Simulation summary

hydrogenated a-SiC containing 42 atom % H (Si<sub>40</sub>C<sub>44</sub>H<sub>60</sub> supercell), reaction Si-Si + H2S → Si-SH + H-Si of one molecule with one Si-Si bond, selected typical bond: 2.47 Å, target Si coordination: 3 C and 1 Si, leaving Si coordination: 3 C and 1 Si, angles to the bond at the leaving atom: 101°, 110°, 119°
functional: r2SCAN+rVV10
remark: barely checked against measurements; the glass is a bond-switching model; probably about 0.2 eV too low, to judge by coupled cluster on molecules
transition state energy E<sub>TS</sub> (referenced to the free gas and pristine glass): 2.66 eV
barrier to reaction from the molecule's energetically most favourable state beside the bond: 0.58 eV